{"compound": "Y-Ta-Mo-W compound YTaMo₃W", "space_group": "No. 160", "method": "PBEsol", "volume per atom [Å3/atom]": 17.9}
{"compound": "CdBaAs₂O₇", "space_group": "No. 2", "method": "PBEsol", "volume per atom [Å3/atom]": 14.7}